According to MACE-MPA-0 (machine-learned potential), CoPtTi2Si4 (Pm) (remark: doubtful: it relaxed to a cell whose proportions differ from the given one's by over 8%) has an enthalpy of formation of -0.50 eV/atom.

At the r2SCANh level, MgHfN2 (P3m1) (-1.5% biaxial strain in the (11-20) plane) shows a calculated energy band gap of 3.46 eV.